Computed values

DFT (PBEsol) gives MoNiCu$_{2}$O$_{6}$ [No. 146] (constrained to the Mn$_{2}$NiMoO$_{6}$ lattice) (remark: doubtful) a maximum local spin moment of 1.470 Bohr magnetons.
HLE17 gives CdLa2MnO6 [R-3] a net spin moment of 0.30 Bohr magnetons per atom.
r2SCAN meta-GGA gives ordered SrHf$_{0.5}$Zr$_{0.5}$Sb$_{2}$ [No. 10] a cell volume per atom of 30.3 Å³/atom.
HSE06 hybrid DFT gives AlFeO$_{4}$ [No. 109] a maximum local spin moment of 2.546 Bohr magnetons.
r2SCAN+rVV10 predicts that PdCoFe$_{10}$ [No. 12] (+2% uniaxial strain parallel to [010]) has a net spin moment of 2.50 Bohr magnetons per atom.
r2SCAN+D3(BJ) gives C$_{6}$H$_{8}$N$_{3}$O$_{5}$Re [No. 2] a calculated minimum direct energy gap of 3.574 eV.
EV93 predicts that calcium ferrite-type Al$_{2}$CaO$_{4}$ [No. 62] (at a pressure of 8 GPa) has a directionally averaged hole effective mass (harmonic mean) of 1.427 mₑ.
r2SCAN+D3(BJ) gives ordered Cd$_{0.2}$Hg$_{0.4}$Zn$_{0.4}$Se [No. 160] a cell volume per atom of 26.1 Å³/atom.
r2SCAN+SOC gives YLuAu6 [Pmm2] (-0.75% uniaxial strain along [001]) a calculated E$_{g}$ of 0.00 eV.
r2SCAN+rVV10 predicts that TiCo6Si5 [Cmmm] (at 6 GPa) has a density of states within about 0.4 eV of the Fermi energy of 0.377 states/eV per atom, a spin polarization around the Fermi energy of 15.64 % and a maximum local spin moment of 1.091 Bohr magnetons.
PBEsol+SOC predicts that TaHf$_{2}$Si$_{2}$ [No. 127] has a density of states within about 0.2 eV of the Fermi energy of 0.412 states/eV per atom.
HSE06 hybrid DFT predicts that L12 Pd$_{3}$Cr (+1.6% equibiaxial strain in (001), other strain components zero) has a net spin moment of 0.16 Bohr magnetons per atom.
DFT-LDA predicts that CuSrSeF [No. 129] (ε$_{biax}$ = +1.5% in the (001) plane) has a conduction-band effective mass of 0.22 mₑ.
vdW-DF-C09 gives In$_{4}$IrSc$_{5}$ [No. 123] (+1% equibiaxial strain in (001), other strain components zero) a density of states within about 0.2 eV of the Fermi energy of 0.802 states/eV per atom.
WC predicts that Ag$_{5}$Pt$_{3}$ [No. 65] (remark: doubtful) has a density of states within about 0.2 eV of the Fermi energy of 0.419 states/eV per atom.
DFT (PBEsol) gives AlFe$_{3}$Mg$_{2}$ [No. 166] a cell volume per atom of 14.1 Å³/atom.